DFT results

When Ir3Si2 (P-3m1) is calculated with DFT (r2SCAN), the density of states within about 0.2 eV of the Fermi energy is 0.194 states/eV per atom.
We ran DFT (r2SCAN) on WRuCoAl (Pmmm, orthorhombic) and found that its density of states within about 0.2 eV of the Fermi energy is 0.302 states/eV per atom, its Fermi-surface average of v_F is 5.487 10⁵ m/s, its spin polarisation near the Fermi level is 48.96 %, its arithmetic mean of the Voigt and Reuss shear moduli is 118.2 GPa, its E_VRH is 305.4 GPa and its highest spin moment of any atom is 1.538 μ_B.
When Fe3Co2Pt (P-3m1, trigonal) is calculated with revTPSS, the density of states within about 0.2 eV of the Fermi energy is 1.096 states/eV per atom, the spin polarisation near the Fermi level is -72.48 % and the highest spin moment of any atom is 2.911 μ_B.
When ordered SrZn2Ge0.5Si1.5 (P-4m2, tetragonal) is calculated with WC, the density of states within about 0.2 eV of the Fermi energy is 0.186 states/eV per atom.
When FeMnPtAu5 (Pmm2, orthorhombic) is calculated with DFT (r2SCAN), the density of states within about 0.2 eV of the Fermi energy is 0.416 states/eV per atom, the spin polarisation near the Fermi level is -32.08 %, the arithmetic mean of the Voigt and Reuss shear moduli is 27.44 GPa, the E_VRH is 77.64 GPa, the highest spin moment of any atom is 4.280 μ_B and the VRH Poisson's ratio is 0.415.
We ran hybrid DFT (HSE06) on ordered Hf2In0.5Al0.5 (Cmmm, orthorhombic) (fixed Hf4InSn cell) and found that its density of states within about 0.2 eV of the Fermi energy is 0.440 states/eV per atom.
When Fe2VCSn (P4/mmm) is calculated with DFT (PBEsol) (remark: not the ground state), the density of states within about 0.2 eV of the Fermi energy is 0.946 states/eV per atom, the spin polarisation near the Fermi level is -6.36 %, the arithmetic mean of the Voigt and Reuss shear moduli is 100.2 GPa, the E_VRH is 249.9 GPa, the single-crystal elastic constant C11 is 316.2 GPa and the single-crystal elastic constant C12 is 63.88 GPa.
When V6CrGe (Pm-3) (at 6 GPa) is calculated with rev-vdW-DF2, the density of states within about 0.2 eV of the Fermi energy is 0.825 states/eV per atom.
We ran AM05 on MnB4 (Pnnm, orthorhombic) ((100)-plane biaxial strain: +3%) and found that its density of states within about 0.2 eV of the Fermi energy is 0.184 states/eV per atom, its spin polarisation near the Fermi level is -23.71 % and its highest spin moment of any atom is 0.597 μ_B.
When Y4AgAuZn2 (Pmm2, orthorhombic) is calculated with HSEsol, the density of states within about 0.2 eV of the Fermi energy is 0.487 states/eV per atom.
When Fe6InGe (P4/mmm, tetragonal) ([110], [001] shear strain component = +3%) is calculated with DFT (r2SCAN), the density of states within about 0.2 eV of the Fermi energy is 0.430 states/eV per atom, the spin polarisation near the Fermi level is 1.24 % and the highest spin moment of any atom is 2.641 μ_B.
We ran hybrid DFT (HSE06) on Rh5Ni3 (I-4m2) and found that its density of states within about 0.2 eV of the Fermi energy is 0.575 states/eV per atom, its spin polarisation near the Fermi level is -12.32 % and its highest spin moment of any atom is 1.137 μ_B.
We ran DFT (LDA) on VWB4 (Pmmm, orthorhombic) and found that its density of states within about 0.2 eV of the Fermi energy is 0.458 states/eV per atom.
When Mo4Ir2PtAg (Pmm2, orthorhombic) (+2.25% biaxial (001) strain at constant perpendicular cell length) is calculated with DFT (PBEsol), the density of states within about 0.2 eV of the Fermi energy is 0.605 states/eV per atom, the elastic strain energy is 31.16 meV per atom and the average in-plane stress (σ_xx + σ_yy)/2 (tensile > 0) is 14.34 GPa.
When ScRe5 (C2/m, monoclinic) is calculated with HISS, the density of states within about 0.2 eV of the Fermi energy is 0.546 states/eV per atom.
We ran HSEsol on RhPt8 (I4/mmm) (+0.75% uniaxial strain along [001]) and found that its density of states within about 0.2 eV of the Fermi energy is 1.457 states/eV per atom.